DFT results

triclinic BaTi6O13 (space group P-1) | DD-r2SCANH with spin-orbit coupling | difference between the lowest direct and fundamental band gaps (E_dir − Eg) in DD-r2SCANH: 0.02 eV
orthorhombic K2CdTe2 (space group Ibam) | DD-r2SCANH with spin-orbit coupling | difference between the lowest direct and fundamental band gaps (E_dir − Eg) in DD-r2SCANH: 0.00 eV
spinel Lu2MgSe4 | DD-r2SCANH with spin-orbit coupling | difference between the lowest direct and fundamental band gaps (E_dir − Eg) in DD-r2SCANH: 0.00 eV
KPrO2 (space group R-3m) | DD-r2SCANH (remark: 4f levels left out) | difference between the lowest direct and fundamental band gaps (E_dir − Eg) in DD-r2SCANH: 0.03 eV
As4S5 (space group P21/m) | DD-r2SCANH with spin-orbit coupling | difference between the lowest direct and fundamental band gaps (E_dir − Eg) in DD-r2SCANH: 0.25 eV
hexagonal BaHfSi3O9 (space group P-6c2) | DD-r2SCANH with spin-orbit coupling | difference between the lowest direct and fundamental band gaps (E_dir − Eg) in DD-r2SCANH: 0.20 eV
chalcopyrite MgSiAs2 | DD-r2SCANH with spin-orbit coupling | difference between the lowest direct and fundamental band gaps (E_dir − Eg) in DD-r2SCANH: 0.00 eV
orthorhombic SrO3 (space group Aea2) | DD-r2SCANH with spin-orbit coupling | difference between the lowest direct and fundamental band gaps (E_dir − Eg) in DD-r2SCANH: 0.00 eV
monoclinic Cu2CdGeSe2S2 (space group C2) | DD-r2SCANH with spin-orbit coupling | difference between the lowest direct and fundamental band gaps (E_dir − Eg) in DD-r2SCANH: 0.00 eV
orthorhombic HgCd4Se4S (space group Imm2) | DD-r2SCANH with spin-orbit coupling | difference between the lowest direct and fundamental band gaps (E_dir − Eg) in DD-r2SCANH: 0.00 eV
monoclinic Ag2HgSiSeS3 (space group Cm) | DD-r2SCANH with spin-orbit coupling | difference between the lowest direct and fundamental band gaps (E_dir − Eg) in DD-r2SCANH: 0.19 eV
hexagonal BaTiO3 | DD-r2SCANH with spin-orbit coupling | difference between the lowest direct and fundamental band gaps (E_dir − Eg) in DD-r2SCANH: 0.00 eV
Cs2AgTaS4 (space group Fddd) | DD-r2SCANH with spin-orbit coupling | difference between the lowest direct and fundamental band gaps (E_dir − Eg) in DD-r2SCANH: 0.13 eV
stannite Cu2CdGeSe4 (space group I-42m) | DD-r2SCANH with spin-orbit coupling | difference between the lowest direct and fundamental band gaps (E_dir − Eg) in DD-r2SCANH: 0.00 eV
rhombohedral Sr6ScAl(BO3)6 (space group R-3) | DD-r2SCANH with spin-orbit coupling | difference between the lowest direct and fundamental band gaps (E_dir − Eg) in DD-r2SCANH: 0.05 eV
zircon-type LuPO4 (space group I41/amd) | DD-r2SCANH with spin-orbit coupling | difference between the lowest direct and fundamental band gaps (E_dir − Eg) in DD-r2SCANH: 0.00 eV